Computed values

Crystal; Space group; System; Method; Remark; Step dipole moment per repeat unit (positive when it reduces the work function) [D]
Co; Fm-3m, No. 225; step edge parallel to [010] between (100) terraces, obtained from the unreconstructed stepped (401) surface with single-layer steps and 6.9 Å terraces; RPBE on rescaled PBEsol geometries; such dipoles came out smaller than the few measured ones; 0.127
TiN; Fm-3m, No. 225; open step along [11-2] on the Ti-terminated (111) surface, (153) vicinal surface, unreconstructed, single-layer step, terrace 4.5 Å, second-lowest edge termination in PBEsol at midway chemical potentials, lowest-coordinated atom Ti with 2 neighbours, zero net excess relative to bulk and terraces; RPBE on rescaled PBEsol geometries; such dipoles came out smaller than the few measured ones; 0.951
MoSi2; -; step along [1-10] on the (110) surface, C11b structure, unreconstructed, one layer high, from the vicinal (3 3 -2) surface with terraces 11.7 Å wide, third lowest-energy edge termination in PBEsol at midway chemical potentials, whose least coordinated atom is Mo with 5 neighbours, with 1 fewer Si atom per period than the crystal and its terraces would have; r²SCAN+rVV10 on rescaled PBEsol geometries; "run without spin, though a magnetic state lies lower; such dipoles came out smaller than the few measured ones"; 0.521
WSi2; -; step edge parallel to [001] between (110) terraces, C11b structure, no reconstruction, single-height steps on vicinal (320) with 11.3 Å wide terraces; LDA on rescaled PBEsol geometries; such dipoles came out smaller than the few measured ones; -0.387